DFT results

ωB97X-D3(BJ) run on gaseous SeCl(SMe)⁺, doublet, cation of: chloro(methanethiolato)selenium finished: Hirshfeld charge on the Se atom = 0.44 e, Hirshfeld charge on the Cl atom = 0.11 e, Hirshfeld charge on the methanethiolato ligand = 0.45 e, Hirshfeld spin population on the Se atom = 0.49, Hirshfeld spin population on the Cl atom = 0.08, Hirshfeld spin population on the methanethiolato ligand = 0.44
ωB97X-D3(BJ) run on gaseous Se(vinyl)⁻, singlet, anion of: vinylselenium finished: Hirshfeld charge on the Se atom = -0.63 e, Hirshfeld charge on the vinyl ligand = -0.37 e